First-principles data

HSE06+D3(BJ) gives Te4AsP3Se2 in Cm a computed band gap of 0.7 eV.
optB88-vdW gives WMoVCrC2 in P4mm a volume of 11 Å³ per atom.
HSE06 hybrid DFT predicts that ordered Ta0.25Nb0.75C in Pm-3m has a lowest optical phonon at the zone centre (negative if imaginary) of 176.1 cm⁻¹.
LAK predicts that NbCo2Pt in Fm-3m has a density of states within about 0.2 eV of the Fermi level of 0.677 states/eV per atom, a mean Fermi velocity of 3.948 10⁵ m/s, a spin polarisation near the Fermi level of -2.69 % and a largest spin moment on one atom of 2.041 μB.
DFT (PBEsol) predicts that fluorite-type PtSn2 in Fm-3m has a formation energy of -0.5 eV per atom.
HSE06 hybrid DFT predicts that tolovkite (IrSbS) has a computed smallest direct gap of 2.321 eV.
HSE06 hybrid DFT gives Mg2PbSnS4 in P2/m a computed band gap of 1.1 eV.
AM05 predicts that Ca4SbTe2Cl in I4/mmm has a volume of 31 Å³ per atom.